Calculated properties

We ran r2SCAN with spin-orbit coupling on rhombohedral La₇BiO₁₂ in R3̄, no. 148 and found that its valence-band-edge spin splitting calculated with r²SCAN is 0.000 meV, its coefficient of the k-linear term in the valence-band-edge spin splitting calculated with r2SCAN is 0.00 eV Å, its Rashba contribution to the spin texture at the valence band edge (r2SCAN) is 0.00 %, its conduction-band-edge spin splitting calculated with r²SCAN is 0.000 meV and its coefficient of the k-linear term in the conduction-band-edge spin splitting calculated with r2SCAN is 0.00 eV Å.

When LaLuSe3 in P21/m is calculated with r2SCAN with spin-orbit coupling, the valence-band-edge spin splitting calculated with r²SCAN is 0.000 meV, the coefficient of the k-linear term in the valence-band-edge spin splitting calculated with r2SCAN is 0.00 eV Å, the Rashba contribution to the spin texture at the valence band edge (r2SCAN) is 0.00 %, the conduction-band-edge spin splitting calculated with r²SCAN is 0.000 meV and the coefficient of the k-linear term in the conduction-band-edge spin splitting calculated with r2SCAN is 0.00 eV Å.

When monoclinic Hg₂Al₄GeSiAs₈ in Pm, no. 6 is calculated with r2SCAN with spin-orbit coupling, the valence-band-edge spin splitting calculated with r²SCAN is 0.000 meV, the coefficient of the k-linear term in the valence-band-edge spin splitting calculated with r2SCAN is 0.09 eV Å, the Rashba contribution to the spin texture at the valence band edge (r2SCAN) is 50 %, the fraction of the valence-band-edge spin texture along a single axis (r2SCAN) is 100 % and the overall single-axis fraction of the VBM spin texture (r2SCAN) is 75 %.

We ran r2SCAN with spin-orbit coupling on α-BiB₃O₆ in C2, no. 5 and found that its valence-band-edge spin splitting calculated with r²SCAN is 49 meV, its coefficient of the k-linear term in the valence-band-edge spin splitting calculated with r2SCAN is 0.37 eV Å, its Rashba contribution to the spin texture at the valence band edge (r2SCAN) is 26 %, its fraction of the valence-band-edge spin texture along a single axis (r2SCAN) is 100 % and its overall single-axis fraction of the VBM spin texture (r2SCAN) is 100 %.

We ran r2SCAN with spin-orbit coupling on ZnBeS2 in Pmn21 and found that its valence-band-edge spin splitting calculated with r²SCAN is 0.000 meV, its coefficient of the k-linear term in the valence-band-edge spin splitting calculated with r2SCAN is 0.02 eV Å, its Rashba contribution to the spin texture at the valence band edge (r2SCAN) is 0.00 %, its conduction-band-edge spin splitting calculated with r²SCAN is 0.000 meV and its coefficient of the k-linear term in the conduction-band-edge spin splitting calculated with r2SCAN is 0.03 eV Å.

We ran r2SCAN with spin-orbit coupling on orthorhombic PbB₄O₇ in Pmn2₁, no. 31 and found that its valence-band-edge spin splitting calculated with r²SCAN is 1 meV, its coefficient of the k-linear term in the valence-band-edge spin splitting calculated with r2SCAN is 0.04 eV Å, its Rashba contribution to the spin texture at the valence band edge (r2SCAN) is 0.00 %, its conduction-band-edge spin splitting calculated with r²SCAN is 0.000 meV and its coefficient of the k-linear term in the conduction-band-edge spin splitting calculated with r2SCAN is 0.03 eV Å.

When tetragonal HgGa₂S₄ in I4̄, no. 82 is calculated with r2SCAN with spin-orbit coupling, the valence-band-edge spin splitting calculated with r²SCAN is 0.000 meV, the coefficient of the k-linear term in the valence-band-edge spin splitting calculated with r2SCAN is 0.14 eV Å, the Rashba contribution to the spin texture at the valence band edge (r2SCAN) is 0.00 %, the conduction-band-edge spin splitting calculated with r²SCAN is 0.000 meV and the coefficient of the k-linear term in the conduction-band-edge spin splitting calculated with r2SCAN is 0.05 eV Å.

When LiCaYMgS4 in P2/m is calculated with r2SCAN with spin-orbit coupling, the valence-band-edge spin splitting calculated with r²SCAN is 0.000 meV, the coefficient of the k-linear term in the valence-band-edge spin splitting calculated with r2SCAN is 0.00 eV Å, the Rashba contribution to the spin texture at the valence band edge (r2SCAN) is 0.00 %, the conduction-band-edge spin splitting calculated with r²SCAN is 0.000 meV and the coefficient of the k-linear term in the conduction-band-edge spin splitting calculated with r2SCAN is 0.00 eV Å.